Simulation summary

Compound  System  Functional  Remark  Excess s-electron population in the atomic sphere over that of the same atom in the absence of the defect
amorphous In-Ga-Zn oxide (In:Ga:Zn = 1:3:6)  Ga atom (with a share of the trapped electrons; neighbours O at 1.86, 1.87 and 1.88 Å; nearest metal Zn at 2.58 Å; 1.71 Å from the defect) at an O vacancy with one H 2.9 Å away (charge -1; as H on metal; the missing O was bonded to 1 Ga and 3 Zn; the metals nearest to the vacant site are Zn at 1.7 Å, Ga at 1.7 Å, Zn at 1.7 Å, Zn at 2.6 Å and Zn at 2.9 Å)  r²SCAN  a learned potential made the glass; metals trap two of the electrons, and in HSE06 such forms are almost never as stable as charge +1  0.08
glassy Ga2O3  Ga atom (with a share of the trapped electrons; neighbours O at 1.87, 1.96 and 2.02 Å; nearest metal Ga at 2.53 Å; 5.79 Å from the defect) at interstitial H (charge -1; as a hydroxyl; nearest metals Ga at 2.5 Å, Ga at 2.5 Å, Ga at 2.7 Å, Ga at 2.9 Å and Ga at 3.1 Å)  r²SCAN  a learned potential made the glass; metals trap two of the electrons  0.18
gallium zinc oxide (amorphous, 2 Ga per 1 Zn)  Zn atom (with a share of the trapped electrons; neighbours O at 1.95, 1.96 and 2.04 Å; nearest metal Ga at 2.33 Å; 3.9 Å from the defect) at interstitial H (charge -1; as a hydroxyl; nearest metals Zn at 2.3 Å, Ga at 2.4 Å, Zn at 2.9 Å, Ga at 2.9 Å and Ga at 3.1 Å)  r²SCAN  a learned potential made the glass; metals trap two of the electrons; includes a lasting rearrangement of the glass  0.08
indium zinc oxide (amorphous, 1 In per 5 Zn)  Zn atom (with a share of the trapped electrons; neighbours O at 1.97, 2.03 and 2.10 Å; nearest metal Zn at 2.56 Å; 1.56 Å from the defect) at an O vacancy (charge 0; the missing O was bonded to 4 Zn; nearest metals Zn at 1.6 Å, Zn at 1.7 Å, Zn at 1.8 Å, Zn at 2.5 Å and In at 3.0 Å)  r²SCAN  a learned potential made the glass; it may ionize in a larger cell  0.07